unfunctionalized (101̄0) face of ZnO in the wurtzite structure, surface O atom (bonded to 3 Zn, and to Hf of the adsorbate; 0.1 Å below the adsorbate-free surface's top heavy atom) beside the adsorbed product of the step Hf(NMe2)4 → Hf(NMe2)3* + NMe2*, coverage 0.75 × 10¹⁴ cm⁻² by r2SCAN+rVV10 (remark: the product may have lower forms) -> shortest bond length O-Zn 1.97 Å, longest bond length O-Zn 2.06 Å, bond length O-Hf (to the adsorbate) 2.11 Å